formula & symmetry & system & functional & result \\
\hline
Sb & C2/m & Ge substituting for Sb, under +0.75% of biaxial strain in the (11-20) plane, 12.5% Ge & DFT-PBEsol & a 7.527 Å; unit-cell edge length b 4.166 Å; c-axis length 4.474 Å; avg. dopant–NN distance (6 neighbors) 3.044 Å; relative change in volume per atom -3.429 % \\
tetragonal Ga2 Pd1 Pt5 & I4/mmm & - & DFT-PBE & density of states N(E) averaged over approximately EF ± 0.4 eV 0.656 states/eV per atom \\